| Crystal | Symmetry | System | Method | Remark | Result |
|---|---|---|---|---|---|
| chalcopyrite ZnGeP2 | I-42d | Pd substituting for Ge, 1 in 8 | r2SCAN | - | lattice constant a 5.461 Å; cell parameter along the c axis 10.62 Å; average bond length at the dopant site (4 nearest neighbors) 2.314 Å; relative change in volume per atom -0.380 % |
| CrLiRbO₄ | #173 | Zn(Li) center, 1 out of 6 | HSE06 | - | calculated largest gap near E_F 3.357 eV; total spin moment m_s of the cell 1 μB; largest atomic spin magnetic moment 0.382 μB |
| W₅Nb₃Ta | #44 | - | PET-OMat-S (machine-learned potential) | - | bulk elastic modulus 235 GPa |
| Pb₅SnSe₈ | #12 | - | rVV10 | - | average distance from Sn to its 6 nearest neighbors 3.059 Å; average distance from Pb to its 6 nearest neighbors 3.102 Å |
| scheelite-type BaWO4 | I41/a | Hf substituting for W, 1 in 8 | r2SCAN | - | total spin moment m_s of the cell 2 μB; largest atomic spin magnetic moment 0.425 μB |
| PdIrLa₄Te₂ | #10 | - | r2SCAN | - | density of states N(E) averaged over approximately E_F ± 0.4 eV 0.617 states/eV per atom |
| AlZn₂AgSe₄(100) | #121 | slab thickness = 11.5 Å | vdW-DF-cx | - | ionization potential 5.54 eV |
| cesium calcium tribromide | #63 | - | HSE06 | - | calculated minimum vertical band gap 5.561 eV |
| HfZrPd2Ge2 | Pmn21 | - | LDA | doubtful: it includes the strain energy of another functional's geometry | E_mix (ref. ZrPdGe and HfPdGe, both Pnma) 0.578 meV/atom |
| PdBa₂PH(010) | #11 | slab thickness = 8.8 Å | EV93 | - | ionization potential 2.25 eV |
| Cu₂BaO₃ | #65 | neutral V(O) center (3-fold site), 36-atom simulation cell | PBEsol | - | density of states N(E) averaged over approximately E_F ± 0.4 eV 0.288 states/eV per atom |
| PtScY(101̄0) | #189 | slab thickness = 18.3 Å | PET-OMAD-S (machine-learned potential) | - | surface formation energy 1.23 J/m2 |
| PtHfTe₄ | #164 | - | r²SCAN+rVV10 | doubtful | density of states N(E) averaged over approximately E_F ± 0.4 eV 0.214 states/eV per atom |
| ordered Si₀.₂₅Ge₀.₇₅S₂ | #1 | - | r²SCAN+D3(BJ) | - | bulk elastic modulus 17 GPa |
| Sn₃Au₃Ca(010) | #11 | slab thickness = 7.0 Å | HSE06 | - | calculated bandgap 0.00 eV |
| Zn3PbSe4 | Pm-3m | - | r2SCAN | - | density of states N(E) averaged over approximately E_F ± 0.4 eV 0.157 states/eV per atom; VRH shear modulus G 33.94 GPa; E_Hill 87.22 GPa; isotropic Poisson ratio (VRH) 0.285; aggregate compressional wave velocity V_P 4.043 km/s; isotropic aggregate V_S 2.217 km/s |